Calculated properties

GeCrTe3, 2D form, +2.4% biaxial strain in its plane
functional: revPBE
magnetic moment: 0.6 μ_B/atom

Pt2RuNiSi4 (space group Pm)
functional: DFT-r2SCAN
magnetic moment: 0.0 μ_B/atom

Mo4GaSe8 (molybdenum gallium selenide) (space group F-43m)
functional: DFT-PBE
remark: doubtful: the smearing may have much effect on the result
magnetic moment: 0.1 μ_B/atom

NaSmS2 (space group R-3m)
functional: DFT (LDA)
magnetic moment: 1.2 μ_B/atom

Mn2SbBr (space group P3m1)
functional: optB88-vdW
magnetic moment: 0.0 μ_B/atom

Lu-Fe-Ga-Al compound LuFe2Ga2Al (space group P6/mmm)
functional: DFT-PBE
magnetic moment: 0.5 μ_B/atom

VSiC2 (space group P3m1), spins alternating (10-11) planes
functional: DFT-PBE
magnetic moment: 0.0 μ_B/atom

MnFeAs (space group P4/nmm), +3% uniaxial strain along [110], other dimensions held
functional: DFT-PBE
magnetic moment: 0.0 μ_B/atom

Ba-Mn-Bi compound BaMn2Bi2 (space group I4/mmm), +2.4% biaxial strain in the (100) plane
functional: DFT-PBEsol
magnetic moment: 0.0 μ_B/atom

FeCo3Ni (space group R3m)
functional: r2SCAN+rVV10
magnetic moment: 1.8 μ_B/atom

Mo-Ag compound MoAg6 (space group Fm-3m), on the lattice of MoHg6
functional: vdW-DF
magnetic moment: 0.6 μ_B/atom

Mn2Sb (manganese antimonide) (space group P4/nmm), spins ferromagnetic
functional: DFT-PBEsol
magnetic moment: 1.7 μ_B/atom
experiment: Mn2Sb (P4/nmm): saturation moment per atom = 0.624 μB

MnZnO2 (manganese zinc oxide) (space group P1)
functional: r2SCAN+rVV10
magnetic moment: 0.0 μ_B/atom

Nb-Fe-Co-Cu compound NbFeCo3Cu3 (space group P-4m2), -1.2% uniaxial strain along [001]
functional: DFT-PBEsol
magnetic moment: 0.6 μ_B/atom

Ca2Ni3Si2 (calcium nickel silicide) (space group Pmma)
functional: DFT-PBE
magnetic moment: 0.0 μ_B/atom

FeCoB (iron cobalt boride) (space group Fmmm)
functional: DFT (LDA)
magnetic moment: 0.9 μ_B/atom

Fe-Ni compound Fe4Ni (space group Fmmm), +2% biaxial strain in the (001) plane
functional: WC
magnetic moment: 2.0 μ_B/atom
experiment: unstrained Fe0.8Ni0.2 (alloy): saturation moment per atom = 2.22 μB

rutile VO2 (space group P42/mnm), -2.4% biaxial strain in the (001) plane
functional: WC
magnetic moment: 0.3 μ_B/atom

MnSnTa2O8 (manganese tin tantalum oxide) (space group C2/m)
functional: PW91
magnetic moment: 0.4 μ_B/atom

ordered Sr0.5Ba0.5RuO3 (space group Fm-3m), -3% biaxial strain in the (001) plane
functional: DFT-PBE
remark: doubtful
magnetic moment: 0.2 μ_B/atom

Sr2NdIn (space group Fm-3m)
functional: WC
magnetic moment: 1.2 μ_B/atom

Ti-Mn-Sn compound Ti3Mn3Sn2 (space group P-6m2)
functional: revTPSS
remark: doubtful
magnetic moment: 0.5 μ_B/atom

CoPt3Cu3 (space group Imm2), +1.5% biaxial strain in the (001) plane
functional: DFT-PBEsol
magnetic moment: 0.3 μ_B/atom

BaCo2Bi2O (barium cobalt bismuth oxide) (space group P4/mmm), -2.25% biaxial strain in the (001) plane, other dimensions held
functional: DFT-PBEsol
magnetic moment: 0.5 μ_B/atom

Fe-Co-Pt compound Fe4Co5Pt (space group Cmmm), +1% uniaxial strain along [001]
functional: DFT-PBEsol
magnetic moment: 1.9 μ_B/atom

BaSrCrO4 (barium strontium chromium oxide) (space group Pna21)
functional: PBE+U
magnetic moment: 0.3 μ_B/atom

Pb2TiMnO6 (lead titanium manganese oxide) (space group Fm-3m)
functional: DFT-PBEsol
remark: not the ground state
magnetic moment: 0.3 μ_B/atom

CoZnV4O8 (cobalt zinc vanadium oxide) (space group I-4)
functional: DFT-r2SCAN
magnetic moment: 0.4 μ_B/atom

Mo2Ni3Sn (space group P63/mmc)
functional: DFT-PBE
magnetic moment: 0.1 μ_B/atom

FeNiB (iron nickel boride) (space group Ima2), -2.4% uniaxial strain along [010]
functional: DFT (LDA)
magnetic moment: 0.7 μ_B/atom

FeCu3Al2 (space group Pnma)
functional: DFT-PBE
magnetic moment: 0.0 μ_B/atom

Hf-Nb-Fe-Ga compound HfNb2Fe3Ga6 (space group Immm)
functional: DFT-PBE
magnetic moment: 0.4 μ_B/atom